- OsGa (Pm-3m): HISS (remark: without LO-TO splitting) highest phonon wavenumber at q = 0 (without LO–TO splitting) 215 cm⁻¹
- CdAl2O4 (Pnma): SevenNet-0 (machine-learned potential) VRH shear modulus G 85.20 GPa, E_Hill 222.1 GPa, Poisson's ratio (Hill) 0.303, longitudinal sound velocity v_l (polycrystalline) 7.330 km s⁻¹, S-wave velocity of the polycrystalline material 3.894 km s⁻¹, elastic Debye temperature θ_D 606.9 K
- indium monosulfide (Pnnm), (100) biaxial strain, ε_∥ = +1%, ε_⊥ = 0: DFT (PBEsol) frequency of the lowest Γ-point optical mode (negative values denote imaginary frequencies) 41.83 cm⁻¹, orientationally averaged electronic relative permittivity ε_r,∞ 10.40, long-wavelength refractive index n_∞ averaged over polarisation directions 3.225
- Sr4Sb2O (I4mm), uniaxially strained by -1% along [001]: r2SCAN meta-GGA volume 30.5 A^3/atom